When the gas-phase addition of Si$_{2}$H$_{6}$ to MoO$_{2}$Cl$_{2}$ to form MoO(SiH$_{3}$O)(SiH$_{3}$)Cl$_{2}$ is calculated with transition-state theory with Eckart tunneling on CCSD(T)//ωB97X-D3(BJ) (remark: not checked against measurements; may be far slower at low pressure; its basis overbinds saddles with such heavy atoms, so the barrier is probably too low), the log₁₀ of the second-order rate constant (cm³ molecule⁻¹ s⁻¹) in the infinite-pressure limit at 100 °C is -33.8, the log₁₀ of the second-order rate constant (cm³ molecule⁻¹ s⁻¹) in the infinite-pressure limit at 200 °C is -29.8, the log₁₀ of the second-order rate constant (cm³ molecule⁻¹ s⁻¹) in the infinite-pressure limit at 300 °C is -27.1 and the log₁₀ of the second-order rate constant (cm³ molecule⁻¹ s⁻¹) in the infinite-pressure limit at 400 °C is -25.3.

When a free-standing 0.9 nm thick (110) film of W in Im-3m (4 atomic layers) is calculated with RPBE on rescaled r²SCAN geometries (remark: this method missed its lab check on elements' work functions), the WF is 4.68 eV.

When SnO2 (P42/mnm) with Br on 2.08% of the O sites (1.1×10²¹ cm⁻³) (periodic array of neutral dopants, at the undoped r2SCAN lattice, site symmetry m, no spin-orbit coupling) is calculated with r2SCAN meta-GGA (remark: the same calculation in HSE06 missed its lab check; another form is close in energy, and other methods may prefer it), the BM shift (undoped host, RBA, same electron density n) is 1.486 eV, the optical effective mass of the undoped host in the rigid-band approximation at the same electron concentration is 0.405 m_0 and the unscreened intraband plasma energy ħω_p of the dopant-free host with the Fermi level rigidly shifted to the same electron density is 1.98 eV.

When the gas-phase dissociation ZnMe2(NCMe) → ZnMe2 + MeCN (NCMe: acetonitrile) is calculated with B2GP-PLYP-D3(BJ)//ωB97X-D3(BJ) (remark: not checked against measurements), the D_0 is 0.17 eV.

When the $\mathrm{Cu_{Ga}}$ defect in monoclinic Ga$_{2}$O$_{3}$ (4i Wyckoff site, 6 O neighbours, mean distance 2.00 Å) is calculated with HSE06 hybrid DFT (remark: this charge state isn't settled), the Cu–O nearest-neighbour bond length for charge +2 is 1.93 Å, the magnitude of the Cu displacement from its lattice site for defect charge +2 is 0.14 Å, the Cu–O nearest-neighbour bond length for charge 0 is 1.94 Å, the magnitude of the Cu displacement from its lattice site for defect charge 0 is 0.05 Å, the Cu–O nearest-neighbour bond length for charge -1 is 1.95 Å and the magnitude of the Cu displacement from its lattice site for defect charge -1 is 0.02 Å.

We ran r2SCAN meta-GGA on the 10 non-hydroxyl O atoms (those within 4 Å of the defect) at interstitial H (charge -1; as a hydroxyl; nearest metals Zn at 2.5 Å, In at 2.5 Å, In at 2.5 Å, In at 2.7 Å and Zn at 2.9 Å) in non-crystalline In–Ga–Zn oxide with [In]:[Ga]:[Zn] = 4:2:3 (remark: not checked against measurements; a learned potential made the glass; it may ionize in a larger cell; metals trap two of the electrons, and in HSE06 such forms are almost never as stable as charge +1; without the cell's charged background, about 0.2 eV higher per unit of positive charge) and found that its average defect-induced change in the initial-state O 1s binding energy of the same atoms is -0.13 eV.

We ran r²SCAN molecular dynamics on the recoil ejection of Al from the surface of bare Al(111) (kick along the outward normal to the Al atom, which has 9 Al-Al bonds to the surface and is outermost, 0.83 nm² cell at 0 K, one trajectory after a recoil of 4.55 eV) and found that its peak restoring force on Al is 1.21 eV/Å, its upward displacement of the Al atom at maximum force is 2.58 Å, its zenith angle of the direction of travel as the ejected Al clears the surface is 1 degrees, its lateral translational energy of Al upon detachment from the surface is 0.00 eV, its kinetic energy E$_{k}$ of the slab as the aluminum atom comes free of the surface is 0.10 eV and its Δr$_{max}$ of the slab atoms as the ejected Al comes clear is 0.19 Å.

When In_4/α-Al$_{2}$O$_{3}$(0001) (clean surface) (lowest-energy 3D or upright configuration) is calculated with r²SCAN+rVV10, the shortest In-In bond length in the cluster is 2.90 Å, the nearest-neighbour distance to surface O is 2.21 Å, the q$_{B}$(cluster) is 0.54 e, the μ$_{spin}$(cluster), Hirshfeld is 0.0 μ_B and the adhesion energy from a single-point free-cluster reference at the supported geometry (positive if bound) is 3.50 eV.

We ran r²SCAN + Boltzmann transport with a constant relaxation time on tetragonal Cu$_{2}$CaGe$_{2}$ in I4/mmm, No. 139 (r2SCAN-optimized geometry) (remark: this method missed its lab check on Hall coefficients for a constant mean free path) and found that its ordinary Hall coefficient R$_{0}$ at 295 K in a weak field parallel to a (negative for electron-like carriers) is 0.569 ×10⁻¹⁰ m³/C, its ordinary Hall coefficient R$_{0}$ in the low-field limit (T = 295 K, H ∥ c, negative for electrons) is -0.434 ×10⁻¹⁰ m³/C and its ordinary Hall coefficient R$_{0}$ in the weak-field limit at 295 K, averaged over directions (negative for electron-like carriers) is 0.234 ×10⁻¹⁰ m³/C.

We ran r2SCAN meta-GGA on a vanadium-on-aluminum antisite defect in tetragonal VAl$_{3}$ in I4/mmm, No. 139 (Al site, Wyckoff position 4d, Al3Ti-type (D0_22)) (remark: it's magnetic in only some functionals) and found that its defect relaxation volume (256-site supercell) is 1.5 Å3, its shortest defect–Al distance is 2.65 Å and its local magnetic moment of the V defect atom, positive when parallel to the cell's total moment is 1.46 μ_B.

We ran optB88-vdW//rev-vdW-DF2 on the reaction ZrI2* → ZrI* + I* on Si-terminated ZrSi2(021) (axes c < a < b) (remark: the same calculation in rev-vdW-DF2 missed its lab check) and found that its reaction barrier measured from the adsorbed reactant is 0.58 eV.

When an N dangling bond (backed by three Ga) near the interface of Al2O3 on GaN(0001) (1.0 Å into the GaN from interface 2, the N face, (000-1), of GaN against Al2O3, total charge 0, reaction: N• + H2 → N-H + H) is calculated with r²SCAN+rVV10 (remark: one path at one site in one model; not checked against measurements), the backward barrier is 0.50 eV.

When a Ga atom (neighbours O at 1.89, 1.90, 1.93 and 1.96 Å; H at 1.74 Å; nearest metal Zn at 2.78 Å; 1.74 Å from the defect) at interstitial H (charge -1; as H on metal; nearest metals Ga at 1.7 Å, Ga at 1.8 Å, In at 2.7 Å, Zn at 3.0 Å and Ga at 3.3 Å) in non-crystalline In–Ga–Zn oxide with [In]:[Ga]:[Zn] = 2:1:2 is calculated with LAK on r²SCAN geometries (remark: such values missed their lab check; a learned potential made the glass; usually not the lowest form at this charge), the nuclear quadrupole coupling constant C_Q of ⁷¹Ga is 20.7 MHz and the electric-field-gradient (EFG) asymmetry η is 0.55.

When substitutional F on the O site in amorphous In-Ga-O (In:Ga = 2:1) (O site, host d(O–In) = 2.16, 2.17, 2.25, 2.30 Å, E$_{F}$ = E$_{CBM}$, μ = ½E(F$_{2}$) and ½E(O$_{2}$)) is calculated with DD-PBE0 (remark: a learned potential made the glass; not checked against measurements; one site in one model; may include the glass's own relaxation), the energy of formation for charge state +1 is -0.93 eV.

When Ni on Ge's site in diamond-cubic Ge in Fd-3m (net spin 2 μB at charge 0 and 1 μB at charge -1) is calculated with DD-r²SCAN (remark: the spin is unsure), the mass-weighted displacement ΔQ between charge states 0 and -1 is 3.32 amu^½ Å and the maximum atomic displacement between charge states 0 and -1 is 0.17 Å.

When an O atom (in ClMoO2; bonded to Mo) of the adsorbed product of the step MoO2Cl2 → MoO2Cl* + Cl* on bare GaN(10-10) (coverage 1.01 per nm²) is calculated with r²SCAN+rVV10 (remark: the product may have lower forms), the length of the O–Mo bond is 1.66 Å and the z coordinate relative to the highest non-hydrogen atom of the slab without adsorbate is 2.8 Å.

When BuSH adsorbed on hydroxylated monoclinic HfO2(-111), with 2.3 terminal OH and 2.3 bridging OH per nm² (coverage 0.76 per nm², intact) is calculated with RPBE-D3//r²SCAN+rVV10 (remark: not checked against measurements), the E$_{ad}$ (negative values indicate attraction to the surface) is -1.09 eV.

We ran B2GP-PLYP-D3(BJ)//ωB97X-D3(BJ) on the gas-phase dissociation Si(OEt)4 → Si(OEt)3 + OEt (remark: not checked against measurements; a structure keeps a stray imaginary mode) and found that its D_0 is 5.31 eV.

When COOH* → CO* + OH* on the Si-terminated (10$\bar{1}$1) surface of hexagonal MoSi$_{2}$ is calculated with rev-vdW-DF2, the C–O distance in the transition state, breaking bond is 1.55 Å, the imaginary frequency of the transition state (magnitude, rigid slab) is 183 1/cm, the Q$_{ads}$^TS (Bader, net) is -1.12 e and the zero-point energy correction to the forward activation energy is -0.07 eV.

When the reaction AlCl2* → AlCl* + Cl* on Rh(111) is calculated with harmonic transition-state theory on RPBE//rev-vdW-DF2, the log10 of the forward rate constant in s⁻¹ at 200 °C is 10.0, the log10 of the forward rate constant in s⁻¹ at 300 °C is 10.4, the log10 of the forward rate constant in s⁻¹ at 400 °C is 10.7 and the log10 of the reverse rate constant in s⁻¹ at 300 °C, per site at unit coverages is 10.1.

When a Ga atom (bonded to 4 O; 3.73 Å from the defect) at interstitial H (charge -1; as a hydroxyl; nearest metals Ga at 2.4 Å, Ga at 2.5 Å, Zn at 2.5 Å, Ga at 2.8 Å and In at 2.8 Å) in amorphous InGaZnO4 (cooled at 3 K/ps) is calculated with r2SCAN meta-GGA (remark: such values missed their lab check; a learned potential made the glass; the structure isn't a minimum in HSE06; metals trap two of the electrons, and in HSE06 such forms are almost never as stable as charge +1; includes a lasting rearrangement of the glass), the nuclear quadrupole coupling constant C_Q of ⁷¹Ga is 10.6 MHz and the electric-field-gradient (EFG) asymmetry η is 0.46.

We ran r²SCAN+rVV10 on the reaction Si-O + NH3 → Si-NH2 + H-O of one molecule with one Si-O bond in normal-density SiO$_{2}$ continuous random network generated by bond switching (single typical site: bond length 1.61 Å, Si under attack with 4 O neighbors, departing O with 2 Si neighbors and a bond angle of 146°) (remark: the glass is a bond-switching model) and found that its zero-point correction to E$_{TS}$, with the free gas and the empty glass as reference is 0.01 eV.

We ran r²SCAN+rVV10 on Hf$_{0.5}$Zr$_{0.5}$O$_{2}$:Ba (3.12 cat%) in the monoclinic P21/c phase with compensating V_O on 1.56% of sites (coherent with the (001) plane of the polar phase at -2% biaxial strain, in its own most stable orientation, one SQS supercell (Zr$_{16}$Hf$_{15}$BaO$_{63}$)) and found that its V/N$_{cation}$ is 33.87 Å3 and its mean in-plane stress (tensile positive) is -9.1 GPa.

We ran HSE06 on r²SCAN+rVV10 geometries on ZB Al$_{0.67}$Sc$_{0.33}$N containing germanium dopants on 18.8% of cation sites and compensating cation vacancies at a site fraction of 6.25% (fully relaxed, single Al$_{20}$Sc$_{16}$Ge$_{9}$N$_{48}$ SQS) (remark: not checked against measurements) and found that its valence-band maximum relative to that of the wurtzite phase, aligned at the anions is 0.16 eV and its CBM relative to wurtzite CBM (aligned at the anions) is -0.46 eV.